Ni5PdS8 [F-43m]
functional: r²SCAN
colour CIELAB (L*): 78
colour CIELAB (a*): 4
colour CIELAB (b*): 10
colour CIELAB (C*): 11

CaLa2SbN [P4/mmm]
functional: r²SCAN+rVV10
colour CIELAB (L*): 46
colour CIELAB (a*): 14
colour CIELAB (b*): -22
colour CIELAB (C*): 26